Calculated properties

La₆RuPdPt₂ [R3, #146] was studied in r²SCAN, where its ħω_p (intraband, unscreened) equals 2.08 eV, its smallest eigenvalue of the unscreened plasma frequency tensor equals 2.00 eV, its ħω of the lowest plasmon equals 10.47 eV, its Q_LSP (−ε′/ε″) at 633 nm equals 0.03, its solar absorptance of an opaque sample equals 45 % and its light transmittance τ_v of a 10 nm layer equals 29 %. Within r²SCAN, Y₃Zn₂Ga₇ [Cmmm, #65] is found to have a ħω_p (intraband, unscreened) of 4.85 eV, a smallest eigenvalue of the unscreened plasma frequency tensor of 3.49 eV, a ħω of the lowest plasmon of 13.99 eV, a Q_LSP (−ε′/ε″) at 633 nm of 0.03, a solar absorptance of an opaque sample of 37 % and a light transmittance τ_v of a 10 nm layer of 18 %. Within r2SCAN+U, quadruple perovskite Cu₃Mn₄ThO₁₂ is found to have a ħω_p (intraband, unscreened) of 2.52 eV, a solar absorptance of an opaque sample of 74 %, a light transmittance τ_v of a 10 nm layer of 75 % and a mean imaginary dielectric constant ε₂ due to interband transitions at wavelengths of 800 to 2500 nm of 4.0. Y₂Au₃Al₄Si [P-4m2, #115] was studied in r²SCAN, where its ħω_p (intraband, unscreened) equals 4.79 eV, its smallest eigenvalue of the unscreened plasma frequency tensor equals 3.33 eV, its ħω of the lowest plasmon equals 14.28 eV, its solar absorptance of an opaque sample equals 40 %, its light transmittance τ_v of a 10 nm layer equals 24 % and its hyperbolic window width equals 0.00 eV.